First-principles data

At the HSE06 level, CaPd4P2 (P42/mnm) (remark: doubtful: it relaxed to a cell whose proportions differ from the given one's by over 8%) shows a density of states within about 0.4 eV of the Fermi energy of 0.373 states/eV per atom.

According to OFR2, Hf3Zr2S8Te2 (P-3m1) has a density of states within about 0.4 eV of the Fermi energy of 0.243 states/eV per atom.